Task: estimate the r2SCAN+rVV10 result for a C atom (in C3H6O2; bonded to 2 H and 2 C) of reacted EtCOOH (turned into C4H9O2 (with CH3 from the slab, on Si)) on amorphous SiO2 with 2.1 OSiMe3 and 2.1 OH per nm² (coverage 0.69 per nm²) (remark: one small patch, and a learned potential made the glass; the surface is metastable, as it has a lower form; other products may be lower).
Answer: bond distance R(C–H) 1.09 Å, minimum C–C bond length 1.52 Å, longest C–C bond 1.53 Å and perpendicular height above the outermost heavy atom of the adsorbate-free substrate 0.1 Å